Simulation summary

Ti₂Bi₂O₇ (#19)
functional: r²SCAN
G: 53 GPa
Young's modulus of elasticity: 139 GPa

MnLi₃₁O₈SCl₁₅ (#99)
functional: r²SCAN
mean atomic volume: 13.4 Å³/atom

Sc7Ge2S6 (Fm-3m), interstitial He
functional: r²SCAN
binding energy of an extra helium atom to the host lattice: -0.36 eV
excess volume of the cell with one added He atom over the pristine cell: 2.8 Å^3
M_tot(host cell + one He atom) − M_tot(host cell): 0.00 μ_B

Bi₂CuSb₂(0001) surface (#166)
functional: r²SCAN+D4
surface energy γ: 0.28 J m⁻²

In₁₅Ag₁₅GdLiSe₁₆S₁₆ (#3)
functional: HSE06
calculated energy gap: 1.42 eV

MnPo₂ (#164)
functional: r²SCAN+rVV10
density: 9.01 g/cm³
energy relative to competing phases: -10 meV/atom
atomisation energy per atom: 3.01 eV per atom
density of states at the Fermi energy: 0.43 per eV per atom

Ta₁₁BiLu₄O₃₆ (#2)
functional: r²SCANh
ΔEf: -3.14 eV per atom

Lu7Zr8N16 (R-3m), (0001) surface
functional: r²SCAN
surface energy γ: 0.48 J m⁻²